## a-GeSe, one N2 molecule
r2SCAN+rVV10 results
remark: not checked against measurements; a learned potential made the glass
dissolution energy at the most favourable site (referenced to the free gas, negative for binding, 5-cell median): 0.22 eV
ZPE-corrected solution energy at the most stable site (relative to the free gas, negative if bound, median of 5 cells): 0.26 eV

## a-Ta3N5, one Ar atom
rev-vdW-DF2 on r2SCAN+rVV10 geometries results
remark: not checked against measurements; a learned potential made the glass; in some cells counted from a lower form of the glass
dissolution energy at the most favourable site (referenced to the free gas, negative for binding, 5-cell median): 1.48 eV

## a-Y2Si2O7, one Ne atom
r2SCAN on r2SCAN+rVV10 geometries results
remark: not checked against measurements; a learned potential made the glass
dissolution energy at the most favourable site (referenced to the free gas, negative for binding, 5-cell median): 0.11 eV

## amorphous La2Si2O7, one H2O molecule
rev-vdW-DF2 on r2SCAN+rVV10 geometries results
remark: not checked against measurements; a learned potential made the glass; for the intact gas, which may also react with the glass; in some cells counted from a lower form of the glass, or a lower site may be missing, or the energy may include a settling of the glass
dissolution energy at the most favourable site (referenced to the free gas, negative for binding, 5-cell median): -0.89 eV

## a-Nb2O5, one triplet O2 molecule
r2SCAN on r2SCAN+rVV10 geometries results
remark: not checked against measurements; a learned potential made the glass; the search can miss sites where the gas takes an electron or reacts; in some cells counted from a lower form of the glass
dissolution energy at the most favourable site (referenced to the free gas, negative for binding, 5-cell median): 0.13 eV

## a-HfAl2O5, one H2 molecule
r2SCAN on r2SCAN+rVV10 geometries results
remark: not checked against measurements; a learned potential made the glass; for the intact gas, which may also react with the glass
dissolution energy at the most favourable site (referenced to the free gas, negative for binding, 5-cell median): 0.36 eV

## amorphous Zr2Al2O7, one Ne atom
r2SCAN+rVV10 results
remark: not checked against measurements; a learned potential made the glass
dissolution energy at the most favourable site (referenced to the free gas, negative for binding, 5-cell median): 0.27 eV
ZPE-corrected solution energy at the most stable site (relative to the free gas, negative if bound, median of 5 cells): 0.31 eV

## SiO2 (amorphous, Si:OH = 6:1, model formula Si36O75H6), one Cl2 molecule
PBE0-D3(BJ) on r2SCAN+rVV10 geometries results
remark: not checked against measurements; the glass is a bond-switching model
dissolution energy at the most favourable site (referenced to the free gas, negative for binding, 5-cell median): -0.49 eV